Calculated properties

BRh [P6$_3$/mmc], single-crystalline, (11$\bar{2}$0) top surface, I ∥ [0001], specularity parameter p = 0 at all surfaces; r2SCAN + a Boltzmann size-effect model (remark: not checked against measurements; its bulk resistivity comes from a calculation that missed its lab check); resistivity at 295 K for a film thickness of 5 nm 14.5 micro-ohm cm; resistivity at 295 K for a film thickness of 10 nm 10.4 micro-ohm cm; resistivity at 295 K for a film thickness of 20 nm 8.12 micro-ohm cm
COH* → OH* + C* on Si-terminated Mo$_3$Si(110); RPBE//rev-vdW-DF2; reaction barrier measured from the adsorbed reactant 0.97 eV
TiO$_2$ in the anatase structure with Ti-site substitution of 2 Zr per 8 f.u., single quasi-random structure, sp. gr. P$\bar{1}$, a ≤ b (ideal anatase axes), single domain at 0 K, cell fixed at its stress-free shape and volume; LDA (remark: the same calculation in r2SCAN+rVV10 missed its lab check); effective k value along a over ±1 MV/cm 74.1; induced dipole moment per unit volume along a at 1 MV/cm 6.47 μC cm⁻²; dielectric energy density under a field of 1 MV/cm applied along a 3.11 J/cm³
Al(C$_2$H$_5$)$_2$F(a) → Al(C$_2$H$_5$)F(a) + C$_2$H$_5$(a), IrAl(110), Al/Ir termination; rev-vdW-DF2; d(Al–C) at the transition state for the bond being cleaved 2.67 Å; TS imaginary mode frequency with a frozen slab (absolute value) 43 1/cm; total net Bader charge of the adsorbed species in the TS geometry 0.26 e; zero-point energy correction to the forward activation energy -0.01 eV
gaseous MeN=CH2, name: N-methylmethanimine; ωB97M-V//ωB97X-D3(BJ); energy of the optimised cation relative to the vertically ionised molecule -0.83 eV
amorphous InGaZnO$_4$ cooled from the melt at 3 K/ps, Ga atom (bonded to 4 O; 3.24 Å from the defect) at an O vacancy (charge +2; the missing O was bonded to 1 In and 2 Ga; nearest metals Ga at 2.2 Å, In at 2.5 Å, Ga at 2.7 Å, Ga at 3.2 Å and In at 3.7 Å); HSE06 on r2SCAN geometries (remark: such values missed their lab check; a learned potential made the glass; includes a lasting rearrangement of the glass); ⁷¹Ga quadrupolar coupling constant C_Q 31.8 MHz
amorphous In-Zn oxide (In:Zn = 1:2), O atom (neighbours Zn at 1.99 Å (which has 4 O), In at 2.09 Å (5 O), In at 2.18 Å (6 O)), defect-free, quenched sample 1; r2SCAN ΔSCF (remark: not checked against measurements; a learned potential made the glass); ΔBE(O 1s) relative to the O mean in the defect-free film -0.40 eV
scandium-doped HfO$_2$ in the polar Pca2_1 phase, Sc on 6.25% of cation sites with compensating V_O on 1.56% of O sites, one Hf$_{30}$Sc$_2$O$_{63}$ quasi-random supercell as a single-domain (111) film, equibiaxial strain of +1%, Voigt axes set with 1 on the long axis and 3 on the polarization vector counted from the fluorite structure; r²SCAN (remark: not checked against measurements); C11 338 GPa; C22 394 GPa; C33 398 GPa; C23 124 GPa; C13 93 GPa; C12 126 GPa
α-quartz O$_2$Si, silicon-site zinc, most stable geometry for each charge state; HSEsol (remark: not checked against measurements); charge-state -2 relaxation volume, Fermi level pinned to the valence band edge 10.9 Å^3; defect relaxation volume in charge state -2 at E$_F$ = E$_{CBM}$ -22.4 Å^3; biaxial strain coefficient of the formation energy ((001) plane, tensile strain positive) in charge state -2, Fermi energy at the valence-band maximum -57 meV/%; dE_f/dε for uniaxial stress ∥ [100] (ε > 0 in tension, q = -2, E$_F$ = E$_{VBM}$, min. over orientations) -37 meV/%; formation energy change per unit tensile strain under [100] uniaxial stress, highest value over orientations, q = -2, E$_F$ at the valence band maximum -3 meV/%
germanium atom replacing tungsten in a free-standing 2H-WS$_2$ monolayer; HSE06 (remark: not checked against measurements); formation energy when neutral (from diamond-structure Ge and bcc W) 5.71 eV
the reaction Ir(cyclo[C(CHCH3)CHCHCHCH])(chd)* → Ir(chd)* + cyclo[C(CHCH3)CHCHCHCH]* on Ir(111), chd: 1,3-cyclohexadiene; rev-vdW-DF2; d(Ir–C) at the transition state for the bond being cleaved 2.58 Å; TS imaginary mode frequency with a frozen slab (absolute value) 188 1/cm; total net Bader charge of the adsorbed species in the TS geometry 0.05 e; zero-point energy correction to the forward activation energy 0.00 eV
a-InZnO (In:Zn = 5:1), O atom (bonded to 3 In; 2.99 Å from the defect) at interstitial H (charge -1; as H on metal; nearest metals In at 1.9 Å, In at 1.9 Å, Zn at 2.8 Å, Zn at 2.9 Å and In at 3.1 Å); HSE06 on r2SCAN geometries (remark: such values missed their lab check; a learned potential made the glass; usually not the lowest form at this charge; includes a lasting rearrangement of the glass); electric quadrupole coupling constant C_Q of the O-17 nucleus 5.94 MHz